Simulation summary

KLiCdSe<sub>2</sub> [P3m1, no. 156] by DFT-LDA (remark: doubtful: it includes the strain energy of another functional's geometry) -> heat of formation -1.01 eV atom⁻¹
Hf2RuCu [Fm-3m] by DFT-LDA -> V/N 16.1 Å³ per atom
Y<sub>2</sub>HfNiCu<sub>2</sub>Al<sub>3</sub> [Amm2, no. 38] by r2SCAN meta-GGA -> theoretical density 6.469 g/cm³, mean distance to the closest neighbouring atom 2.631 Å, unit-cell edge length a 3.960 Å, unit-cell parameter b 11.88 Å, lattice parameter c 6.797 Å, average distance from the Hf site to its 11 nearest neighbors 2.941 Å
ZrZnSb2 [Amm2] by r2SCAN meta-GGA -> theoretical density 7.381 g/cm³, mean distance to the closest neighbouring atom 2.791 Å, unit-cell edge length a 4.071 Å, unit-cell parameter b 3.914 Å, lattice parameter c 11.30 Å, average distance from the Zn site to its 7 nearest neighbors 2.841 Å